{"compound": "amorphous In-Ga-Zn oxide (In:Ga:Zn = 1:4:1)", "system": "O atom (bonded to 1 In and 2 Ga; 3.16 Å from the defect) at an O vacancy holding one H (charge +1; as H on metal; the missing O was bonded to 3 Ga; nearest metals Ga at 1.8 Å, Ga at 2.0 Å, Ga at 2.2 Å, Ga at 3.1 Å and Zn at 3.1 Å)", "method": "LAK on r2SCAN geometries", "remark": "such values missed their lab check; a learned potential made the glass", "¹⁷O quadrupole coupling constant (C_Q) [MHz]": 5.47}
{"compound": "bare Cu(111)", "system": "HfI4 adsorbed on a full inhibitor layer of acetylacetone (enol) (bound by Hacac → C5H7O2* + ½ H2; 2.7 per nm²), less one molecule per cell,, 1.48 nm² cell", "method": "r2SCAN+rVV10", "remark": "not checked against measurements; the inhibitors move aside, over an unknown barrier", "adsorption energy for molecular (undissociated) adsorption, negative if favourable [eV]": -3.62}
{"compound": "single Rh adatom on Rh(111) with 25% of the surface-layer atoms replaced by Pb", "method": "DFT (PBEsol)", "remark": "not checked against measurements; the added element's arrangement is assumed", "adatom migration barrier for hopping in the most favorable direction [eV]": 0.605, "exchange diffusion barrier with a surface atom [eV]": 1.118}
{"compound": "SiH₂CH₃ adspecies on the Si termination of CoSi₂(111)", "method": "optB88-vdW//rev-vdW-DF2", "remark": "the same calculation in rev-vdW-DF2 missed its lab check", "E_form (ref. CH₄(g), SiH₄(g), H₂(g)) [eV]": -0.58}
{"compound": "amorphous indium zinc oxide with an atomic In:Zn ratio of 1:1", "system": "O atom (neighbours Zn at 1.94 Å (which has 4 O), Zn at 2.06 Å (4 O), Zn at 2.16 Å (5 O), Zn at 2.19 Å (5 O), In at 2.36 Å (6 O)), undefected host, quenched structure no. 3, broadening width 1 eV, energies corrected to reproduce the experimental peak in ZnO", "method": "r2SCAN with a full core hole", "remark": "such values missed their lab check; a learned potential made the glass", "X-ray absorption onset E_onset at the O K edge (0.25 Mb criterion) [eV]": 531.79, "O K-edge absorption centroid position in the 528–548 eV window [eV]": 538.39, "O K-edge XANES peak energy (peak 1 of 4) [eV]": 533.8, "O K-edge absorption peak energy (2nd of 4 peaks) [eV]": 539.7, "E_peak (O K-edge absorption, peak 3 of 4) [eV]": 544.7, "4th peak energy in O K-XANES (of 4 peaks) [eV]": 546.4}
{"compound": "Ru", "space_group": "Fm-3m", "system": "intrinsic stacking fault on (111), under 2% tensile biaxial strain in the plane", "method": "PBEsol on r2SCAN geometries", "remark": "not checked against measurements", "fault energy per unit area [mJ/m²]": -720}
{"compound": "amorphous SiO2 with 4.1 OH per nm²", "system": "reaction O-H* + RuO4 → O-RuO3(OH)* at a full inhibitor layer of benzotriazole (bound by benzotriazole + OH* → C6H4N3* + H2O; 2.1 per nm²), 1.45 nm² cell", "method": "r2SCAN+rVV10", "remark": "one patch of a glass that a learned potential made; the slab has a lower form", "TS H···O distance, shorter reacting contact [Å]": 1.09, "longer of the two H-O distances involved in the reaction at the transition state [Å]": 1.39, "length of the reacting Ru–O bond in the transition-state structure [Å]": 2.45}
{"compound": "amorphous Ga2O3", "system": "Ga atom (neighbours O at 1.85, 1.88, 1.91, 1.95 and 2.03 Å; nearest metal Ga at 2.85 Å; 5.25 Å from the defect) at an O vacancy holding one H (charge 0; as H on metal; the missing O was bonded to 3 Ga; nearest metals Ga at 1.8 Å, Ga at 2.2 Å, Ga at 2.2 Å, Ga at 3.0 Å and Ga at 3.2 Å)", "method": "LAK on r2SCAN geometries", "remark": "a learned potential made the glass; this form is never the stable one in HSE06", "l = 0 component of the spin population in the atom's PAW augmentation sphere [electrons]": 0.003, "p component of the local spin magnetization in the PAW sphere [electrons]": 0.002, "l = 2 spin population in the atom's PAW augmentation sphere [electrons]": 0.001}
{"compound": "an isolated pair of neutral Ag and Ir atoms", "system": "lowest electronic state found, head-on collision, by centre-of-mass energy", "method": "scalar-relativistic LDA", "remark": "not checked against measurements; lacks spin-orbit coupling, which matters here", "internuclear separation at closest approach for E = 1 eV [Å]": 1.917, "internuclear separation at closest approach for E = 3 eV [Å]": 1.838, "internuclear separation at closest approach for E = 10 eV [Å]": 1.674, "internuclear separation at closest approach for E = 30 eV [Å]": 1.466, "internuclear separation at closest approach for E = 100 eV [Å]": 1.210}
{"compound": "Si-substituted wurtzite AlN (cation-site fraction 6.25%) with compensating cation vacancies (cation-site fraction 2.08%)", "system": "zero pressure, single Al₄₄Si₃N₄₈ SQS realization, lowest switching path found with all atoms free to move independently, 48 f.u.", "method": "r2SCAN+rVV10", "saddle-point volume per cation site [Å^3]": 20.92, "c/a at the transition state": 1.619, "computed VBM–CBM gap (at the transition state) [eV]": 3.34}
{"compound": "transition state of the gas-phase reaction SiCl3(CH2CH2CH3) + Si(OH)3(Si(OH)3) → Si(OH)3(SiCl2(CH2CH2CH3)) + SiCl(OH)3", "system": "singlet path; second reactant: a molecular model of an oxygen vacancy, which is an Si-Si bond; surface modeled: silica", "method": "ωB97X-D3(BJ)", "remark": "another of the model's groups binds in the highest saddle, which may lie too low", "length of the breaking Si–Cl bond [Å]": 2.78, "Si-Cl Mayer bond order (breaking bond)": 0.31, "Si–Si distance of the bond being broken [Å]": 2.76, "Si-Si Mayer bond order (breaking bond)": 0.29, "length of the forming Si–Si bond [Å]": 2.75, "Mayer bond index of the incipient Si–Si bond": 0.41}
{"compound": "Cu solutes at the symmetric Σ11 (113)[11̄0] tilt boundary in fcc Ir", "system": "substitutional (Ir replaced), solute loading 8.16 atoms per nm²", "method": "PBEsol + Landauer transport", "remark": "the same calculation in r2SCAN missed its lab check on pure metals' clean boundaries; may not be converged", "change in specific resistance relative to the clean grain boundary [fΩ m²]": 0.255, "specific resistance [fΩ m²]": 0.534, "electron reflection coefficient R (mean) [%]": 52.2, "area-normalized Landauer conductance [×10¹⁵ S/m²]": 0.9783}
{"compound": "0.5 ML O(3-fold hollow)/Mo(110)-(2×1)", "system": "F atom (bonded to C, and to Mo of the surface; one of 3 alike) of intact adsorbed hexafluorobutadiene, surface concentration Γ = 0.89 nm⁻²", "method": "PBEsol ΔSCF on r2SCAN+rVV10 geometries", "remark": "not checked against measurements; a bond of the surface opens", "F 1s XPS chemical shift from F in the 1.31 Å F–C bond of gas-phase C₄F₆ (work function of the adsorbate-free surface added) [eV]": -3.68}
{"compound": "Al₂O₃ layer on the (110) surface of In₀.₅Ga₀.₅As", "system": "In atom (bonded to 4 As at 2.65 to 2.68 Å; 2.6 Å into the In0.5Ga0.5As from the interface) in a stack", "method": "hybrid DFT (HSE06)", "remark": "one small model of the interface; the alloy is an ordered stand-in", "ground-state intrinsic atomic orbital (IAO) charge on the indium atom [e]": 0.26}
{"compound": "Na adatom on Co(0001)", "method": "transition-state theory on r2SCAN+rVV10", "remark": "this method missed its lab check on barriers; the prefactor is assumed, and may be tenfold off; only a scale, as the barrier is under 3 kT", "Γ_hop per path in the easiest direction at 25 °C [s⁻¹]": 4.7e+12, "Γ_hop per path in the easiest direction at 100 °C [s⁻¹]": 6.3e+12, "Γ_hop per path in the easiest direction at 250 °C [s⁻¹]": 9.3e+12, "Γ_hop per path in the easiest direction at 400 °C [s⁻¹]": 1.2e+13}
{"compound": "Ni₃Si (trinickel silicide)", "space_group": "Pm3̄m", "system": "Si self-interstitial (Siᵢ)", "method": "DFT (PBEsol)", "remark": "the same calculation in r2SCAN missed its lab check on diffusion in compounds; its lowest form is Si on Ni's site plus Ni interstitial", "diffusion energy barrier [eV]": 0.37, "activation energy for diffusion (formation + migration), stoichiometric crystal at 300 °C [eV]": 4.61, "saddle-point energy relative to the unreconstructed defect [eV]": 0.17}
{"compound": "BN", "space_group": "F-43m", "system": "N on B's site, charge 0, atom: B with 4 N at 1.46 to 1.59 Å, 2.9 Å from the defect", "method": "r2SCAN ΔSCF", "remark": "such values missed their lab check, which had only other elements", "B 1s core-level binding energy shift from the defect-free crystal [eV]": -0.71, "initial-state B 1s binding-energy shift with respect to the pristine crystal [eV]": -0.75, "final-state contribution to the B 1s core-level shift relative to the perfect crystal [eV]": 0.04}
{"compound": "nitrogen substituting for oxygen in amorphous InGaZnO₄", "system": "mean across 4 sites, local environment of the replaced O: 3 × In + 1 × Zn", "method": "hybrid DFT (HSE06)", "remark": "a learned potential made the glass; not checked against measurements, and a related check on crystals missed; a single hole may be bound too weakly", "(+/0) thermodynamic transition level below the conduction band edge [eV]": 1.59, "(0/−) thermodynamic transition level below the conduction band edge [eV]": 1.11, "(+/0) thermodynamic transition level above the valence band edge [eV]": 0.92, "(0/−) thermodynamic transition level above the valence band edge [eV]": 1.41}
{"compound": "fluorosilicate glass (SiOF) with 7% F (modelled as Si36F8O68)", "system": "reaction Si-O + H2 → Si-H + H-O of one molecule with one Si-O bond, at one 1.62 Å bond picked for a low transition state, with the attacked Si bonded to 1 F and 3 O, and the leaving O to 2 Si at an angle of 122° to the bond", "method": "r2SCAN+rVV10", "remark": "barely checked against measurements; the glass is a bond-switching model; probably about 0.2 eV too low, to judge by coupled cluster on molecules", "energy of the activated complex relative to the free gas and the bare glass [eV]": 2.26, "ΔE‡ relative to the molecule's lowest minimum beside the bond [eV]": 2.32}
{"compound": "VC (vanadium(IV) carbide)", "space_group": "Fm3̄m", "expt.": "formation enthalpy -102 kJ/mol (NaCl type, 298 K)", "method": "RPBE on rescaled r2SCAN geometries", "remark": "run without spin, though r2SCAN would give the crystal moments", "ΔEf [eV/atom]": -0.48}
{"compound": "gaseous AsCl2(NiPr2)", "method": "PBE0-D3(BJ)", "As-Cl bond distance, center to ligand [Å]": 2.213, "As-N bond distance, center to ligand [Å]": 1.787, "intrinsic atomic orbital charge on the central As [e]": 0.84, "q_Bader(As), central atom [e]": 1.43}
{"compound": "amorphous In-Ga-Zn oxide (In:Ga:Zn = 10:1:1)", "system": "O atom (bonded to 2 In and 1 Ga; 3.04 Å from the defect) at interstitial H (charge +1; as a hydroxyl; nearest metals In at 2.5 Å, In at 2.6 Å, In at 2.8 Å, In at 2.9 Å and In at 2.9 Å)", "method": "DFT (r2SCAN)", "remark": "not checked against measurements; a learned potential made the glass; the structure isn't a minimum in HSE06; includes a lasting rearrangement of the glass; without the cell's charged background, about 0.2 eV higher per unit of positive charge; with the core hole its sign may differ", "initial-state ΔBE(O 1s) vs. the O mean in the defect-free film [eV]": -0.06, "ΔEB(O 1s, initial state) with respect to the same site in the defect-free cell [eV]": -0.04}
{"compound": "Yb-doped layered hexagonal AlN (8.33% of cation sites, layers held flat)", "system": "stress-free, Al₄₄Yb₄N₄₈ SQS supercell, one configuration", "method": "r2SCAN+rVV10", "cell volume per cation [Å^3]": 20.42, "c/a": 1.263}
{"compound": "NO adsorbed on bare Ti(0001)", "system": "coverage 0.84 per nm², intact", "method": "r2SCAN+rVV10", "remark": "the slab's magnetism is unchecked; the slab's magnetism is probably much exaggerated; at best metastable, as a reacted form is lower in r2SCAN+rVV10", "adsorbate-induced work-function shift, Δφ [eV]": 0.10, "size of the Hirshfeld-partitioned spin moment on the adsorbed species [μ_B]": 0.03}